First-principles data

[HSE06] α-Al2O3 [R-3c], Y on Al's site next to Zn on Al's site, charge +2, spin 3/2, about C1 symmetry, nucleus: O with 2 Al at 1.89 to 1.90 Å, 1 Zn at 2.05 Å and 1 Y at 2.12 Å, 2.61 Å from the atom with the most spin (remark: the ground state is unsure): smallest-magnitude principal value of the ¹⁷O hyperfine tensor = -5.84 MHz, ¹⁷O A-tensor eigenvalue of intermediate magnitude = -8.74 MHz, largest-magnitude principal value of the ¹⁷O hyperfine tensor = -40.4 MHz, core spin-polarisation contribution to A_iso(¹⁷O) = 10.3 MHz
[HSE06] wurtzite ZnO [P63mc], Li on Zn's site next to a vacancy of Zn, charge -1, spin 1, about C1 symmetry, nucleus: O with 2 Zn at 1.97 Å and 1 Li at 1.99 Å, with the most spin: smallest-magnitude principal value of the ¹⁷O hyperfine tensor = 39.7 MHz, ¹⁷O A-tensor eigenvalue of intermediate magnitude = 40.8 MHz, largest-magnitude principal value of the ¹⁷O hyperfine tensor = -158 MHz, core spin-polarisation contribution to A_iso(¹⁷O) = 56.8 MHz
[HSE06] monoclinic ZrO2 [P21/c], Ca on Zr's site, charge -1, spin 1/2, about C1 symmetry, nucleus: O with 2 Zr at 2.12 to 2.22 Å and 1 Ca at 2.28 Å, with the most spin (remark: this charge is never the stable one): smallest-magnitude principal value of the ¹⁷O hyperfine tensor = 84.2 MHz, ¹⁷O A-tensor eigenvalue of intermediate magnitude = 85.3 MHz, largest-magnitude principal value of the ¹⁷O hyperfine tensor = -291 MHz, core spin-polarisation contribution to A_iso(¹⁷O) = 106 MHz
[HSE06] monoclinic HfO2, Sn_Hf–Sn_Hf complex, charge -1, spin 1/2, about C1 symmetry, nucleus: O with 3 Hf at 2.12 to 2.20 Å and 1 Sn at 2.36 Å, 2.36 Å from the atom with the most spin (remark: this charge is never the stable one): smallest-magnitude principal value of the ¹⁷O hyperfine tensor = -48.1 MHz, ¹⁷O A-tensor eigenvalue of intermediate magnitude = -48.3 MHz, largest-magnitude principal value of the ¹⁷O hyperfine tensor = -74.6 MHz, core spin-polarisation contribution to A_iso(¹⁷O) = 6.38 MHz
[HSE06] β-Ga2O3, Li_Ga–H_i complex, charge 0, spin 1/2, on the Ga site with 4 O at a mean 1.84 Å, about C1 symmetry, nucleus: O with 2 Ga at 1.89 to 2.00 Å and 1 Li at 1.90 Å, with the most spin: smallest-magnitude principal value of the ¹⁷O hyperfine tensor = 64.2 MHz, ¹⁷O A-tensor eigenvalue of intermediate magnitude = 67.0 MHz, largest-magnitude principal value of the ¹⁷O hyperfine tensor = -311 MHz, core spin-polarisation contribution to A_iso(¹⁷O) = 107 MHz
[HSE06] α-quartz SiO2 [#154], S_O–Sn_Si complex, charge +1, spin 1/2, about C1 symmetry, nucleus: O with 1 Si at 1.62 Å and 1 Sn at 1.91 Å, 3.04 Å from the atom with the most spin: smallest-magnitude principal value of the ¹⁷O hyperfine tensor = -2.29 MHz, ¹⁷O A-tensor eigenvalue of intermediate magnitude = -2.86 MHz, largest-magnitude principal value of the ¹⁷O hyperfine tensor = -17.0 MHz, core spin-polarisation contribution to A_iso(¹⁷O) = 3.51 MHz
[HSE06] hafnon (HfSiO4), P_Si–Ti_Hf complex, charge -2, spin 1/2, about C1 symmetry, nucleus: O with 1 Si at 1.62 Å, 1 Ti at 2.11 Å and 1 Hf at 2.21 Å, 2.11 Å from the atom with the most spin: smallest-magnitude principal value of the ¹⁷O hyperfine tensor = 3.05 MHz, ¹⁷O A-tensor eigenvalue of intermediate magnitude = 5.33 MHz, largest-magnitude principal value of the ¹⁷O hyperfine tensor = 7.05 MHz, core spin-polarisation contribution to A_iso(¹⁷O) = -0.11 MHz
[HSE06] hexagonal GeO2, Hf_Ge–H_i complex, charge 0, spin 1/2, about C1 symmetry, nucleus: O with 1 H at 0.98 Å, 1 Hf at 2.02 Å and 1 Ge at 2.18 Å, 2.18 Å from the atom with the most spin (remark: this charge is never the stable one): smallest-magnitude principal value of the ¹⁷O hyperfine tensor = -123 MHz, ¹⁷O A-tensor eigenvalue of intermediate magnitude = -124 MHz, largest-magnitude principal value of the ¹⁷O hyperfine tensor = -199 MHz, core spin-polarisation contribution to A_iso(¹⁷O) = 18.8 MHz
[HSE06] hexagonal La2O3 [#164], Ge_La–V_La complex, charge -1, spin 1/2, about C1 symmetry, nucleus: O with 1 Ge at 1.76 Å and 3 La at 2.56 to 2.95 Å, 2.66 Å from the atom with the most spin (remark: this charge is never the stable one): smallest-magnitude principal value of the ¹⁷O hyperfine tensor = -3.75 MHz, ¹⁷O A-tensor eigenvalue of intermediate magnitude = -3.87 MHz, largest-magnitude principal value of the ¹⁷O hyperfine tensor = -45.9 MHz, core spin-polarisation contribution to A_iso(¹⁷O) = 11.9 MHz
[HSE06] tetragonal SrTiO3 [I4/mcm], Os on Ti's site, charge +1, spin 3/2, about C1 symmetry, nucleus: O with 1 Os at 1.93 Å, 1 Ti at 2.05 Å and 2 Sr at 2.66 to 2.76 Å, 1.93 Å from the atom with the most spin, mean of 2 alike (remark: some of the distortion may be the host's own): smallest-magnitude principal value of the ¹⁷O hyperfine tensor = 5.85 MHz, ¹⁷O A-tensor eigenvalue of intermediate magnitude = -7.25 MHz, largest-magnitude principal value of the ¹⁷O hyperfine tensor = -7.59 MHz, core spin-polarisation contribution to A_iso(¹⁷O) = 6.34 MHz